DFT results

formula & space group & experiment & method & remark & result \\
\hline
WOCl4 & I4 & formation enthalpy -671.1 kJ/mol (298.15 K) & HSE06 & - & energy of formation -1.21 eV/atom \\
ZrIrSn & P$\bar{6}$2c, #190 & - & r²SCAN+rVV10 & - & cohesive energy 6.53 eV per atom \\
Cr2O3 & R-3c & - & PBE+U & in its own antiferromagnetic order & net moment 0.00 μB/atom \\
calcium difluoride & Fm$\bar{3}$m, #225 & C44 33.8 GPa (fluorite, single crystal, 295.5 K, adiabatic), C66 33.8 GPa (fluorite, single crystal) & revPBE+D3 & - & elastic constant C33 152 GPa; elastic constant C44 28.2 GPa; elastic constant C66 28.2 GPa \\